LiMnTe2 (lithium manganese telluride) [No. 156] / r2SCAN, from the Fermi surface / directionally averaged Drude plasma energy 2.72 eV